| Crystal | Symmetry | Case | Method | Remark | Result |
|---|---|---|---|---|---|
| Ga4O5 | P21, no. 4 | - | r2SCAN | - | formation energy -1.9 eV atom⁻¹ |
| TiTbLa2O6 | P21/c, no. 14 | - | r2SCAN+U | 4f levels left out | theoretical electronic band gap 1.5 eV |
| Al2MgB28 | P1, no. 1 | - | HSE06 | - | theoretical electronic band gap 1.4 eV |
| CoMgS2 | I-42d, no. 122 | - | r2SCAN+rVV10 | - | formation energy -1.0 eV atom⁻¹ |
| Mo2O3 | Ia-3 | - | r2SCAN+U | - | cell volume per atom 12 Å^3/atom |
| LiSiBO4 | I-4 | - | r2SCAN | - | net magnetic moment μ 0.0 μ_B/atom |
| HfZn3PN5 | Cc, no. 9 | - | r2SCAN+rVV10 | - | ρ_calc 6.90 g/cm³; energy above the convex hull of competing phases 102 meV/atom; cohesive energy 4.68 eV atom⁻¹ |
| LiBe4In4Al5Si6N20 | Pc | (010) surface | r2SCAN | - | surface energy 1.8 J m⁻² |
| Nb2Fe3Al | P63/mmc | (11-23) surface | r2SCAN | - | surface energy 2.7 J m⁻² |
| Ni9CoLa2 | Immm, no. 71 | - | r2SCAN | - | maximum magnetic moment on an individual atom 1.86 μB; μ_0M 0.32 T; abs((N_↑ − N_↓)/(N_↑ + N_↓)) at E_F 55 %; energy change from FM to the most stable non-FM ordering 131 meV per magnetic atom |
| GaMnMg2LaP4 | P3, no. 143 | - | r2SCAN+rVV10 | - | theoretical electronic band gap 0.1 eV |
| Y2SrS4 | C2/m, no. 12 | - | r2SCAN | - | bulk modulus B_0 48 GPa |